Simulation summary

With HSE06, we obtain for a V_N–O complex near the SiO2/polar GaN interface (5.9 Å into the GaN from interface 2, the N face, (000-1), of GaN against SiO2) (remark: one site in one model; not checked against measurements) a dissociation energy for release of a free O atom, defect charge q = +1 in both initial and final states of 7.87 eV, an O binding energy Eb (free-atom reference, positive if bound, EF at GaN midgap) of 7.87 eV and an oxygen binding energy referenced to the isolated atom in the n-type limit (Fermi energy at the CBM of GaN, positive if favorable) of 7.59 eV.
With HISS, we obtain for a Si dangling bond (backed by two Si and one Ge, a model of the Pb1 centre) with added O near the interface of SiO2 on Si0.75Ge0.25(001) strained to Si (1.0 Å into the Si0.75Ge0.25 from interface 1) (remark: one site in one model; the site was built around H, so may be tight; a lower structure may be missing; the passivant also bonds to other atoms; not checked against measurements) a dissociation energy for release of a free O atom, defect charge q = -1 in both initial and final states of 7.14 eV and an oxygen binding energy referenced to the isolated atom in the n-type limit (Fermi energy at the CBM of Si0.75Ge0.25, positive if favorable) of 7.14 eV.
Calculations on a Si dangling bond (backed by three C) with added O near the interface of nitrided SiO2 on the polar faces of 4H-SiC (0.7 Å into the 4H-SiC from interface 1, the Si face, (0001), of 4H-SiC against nitrided SiO2) with HISS (remark: one site in one model; the site was built around H, so may be tight; a lower structure may be missing; not checked against measurements) yield a dissociation energy for release of a free O atom, defect charge q = 0 in both initial and final states of 4.73 eV.
Calculations on a Si dangling bond (backed by two N and one O) with added O near the interface of Si4O5N2 on Si(001) (4.1 Å into the amorphous Si4O5N2 from interface 1) with HSE06 (remark: one site in one model; the site was built around H, so may be tight; a lower structure may be missing; the passivant also bonds to other atoms; its rebonding leaves an atom further out short of a bond; not checked against measurements) yield a dissociation energy for release of a free O atom, defect charge q = +1 in both initial and final states of 6.71 eV, a dissociation energy for release of a free O atom, defect charge q = 0 in both initial and final states of 6.38 eV, a dissociation energy for release of a free O atom, defect charge q = -1 in both initial and final states of 6.70 eV, a binding energy Eb with respect to a free O atom (EF at the Si VBM, Eb > 0 if bound) of 6.60 eV, a binding energy Eb with respect to a free O atom (EF at Si mid-gap, Eb > 0 if bound) of 6.38 eV and a binding energy Eb with respect to a free O atom (EF at the Si CBM, Eb > 0 if bound) of 6.52 eV.